| formula | case | functional | remark | result |
|---|---|---|---|---|
| boron nitride | N primary knock-on atom (PKA), h-BN structure, bonded to 3 B, 192-atom cell, 0 K, r2SCAN+rVV10 lattice parameters, PKA direction [0.76 -1 0.24 -0.22] in four-index notation, 24° off-bond, 0.6 Å impact parameter on the B atom 1.3 Å ahead, individual trajectory, recoil energy 32.6 eV | r²SCAN molecular dynamics | - | displacement of the primary knock-on atom from its lattice site at 2.66 fs 0.53 Å; displacement of the primary knock-on atom from its lattice site at 3.76 fs 0.70 Å; displacement of the primary knock-on atom from its lattice site at 5.73 fs 0.92 Å; displacement of the primary knock-on atom from its lattice site at 8.14 fs 1.14 Å; displacement of the primary knock-on atom from its lattice site at 11.53 fs 1.41 Å; displacement of the primary knock-on atom from its lattice site at 18.23 fs 1.84 Å |
| indium gallium zinc oxide | O primary knock-on atom (PKA), layered, Ga/Zn ordering, b < a < c, PKA with 2 Ga and 2 Zn nearest neighbours, 182 atoms at 0 K, fired in the [0.54 1 0.46] direction, 52° from the closest bond, track passing 1.1 Å from the In atom 4.6 Å ahead, one simulation of a 14.3 eV kick | r²SCAN molecular dynamics | may be off, as a trajectory didn't conserve energy well | displacement of the primary knock-on atom from its lattice site at 28.82 fs 2.73 Å; displacement of the primary knock-on atom from its lattice site at 42.84 fs 3.26 Å; displacement of the primary knock-on atom from its lattice site at 62.3 fs 3.44 Å; displacement of the primary knock-on atom from its lattice site at 95.16 fs 4.10 Å; displacement of the primary knock-on atom from its lattice site at 140.16 fs 3.97 Å; displacement of the primary knock-on atom from its lattice site at 207.66 fs 3.98 Å |
| disilicon dinitride oxide | N primary knock-on atom (PKA), sinoite structure, c < b < a, PKA bonded to 3 Si, 200-atom supercell, 0 K, recoil along [0.24 -0.08 -1], 35° from the direction to a bonded neighbor, impact parameter 1.0 Å with the Si atom 1.4 Å ahead, single trajectory, PKA energy 20.6 eV | r²SCAN molecular dynamics | - | displacement of the primary knock-on atom from its lattice site at 292.48 fs 2.91 Å |